When an ordered monolayer of the amine C18H39N (R-NH2 → RNH2*, R = octadecyl) on clean Cu(100) (3.94 molecules per square nanometre, with 1 in the computational cell) is calculated with optB88-vdW on rev-vdW-DF2 geometries (remark: not checked against measurements; noisy by about 0.05 eV), the substrate work function before coating is 4.82 eV.